DFT results

atomic Co adsorbed on Si-terminated CoSi2(111) precovered with 2.7 Co per nm², 1.12 nm² cell by rev-vdW-DF2 => net charge of the adsorbed species by Bader analysis -0.31 e, change in work function due to adsorption -0.06 eV, maximum harmonic vibrational wavenumber of the adsorbate 219 cm-1
adsorbed CH3CH(CH2)OH on Cu(111) by rev-vdW-DF2 => net charge of the adsorbed species by Bader analysis -0.24 e, change in work function due to adsorption of one adsorbate per 0.9 nm² -0.87 eV, maximum harmonic vibrational wavenumber of the adsorbate 3608 cm-1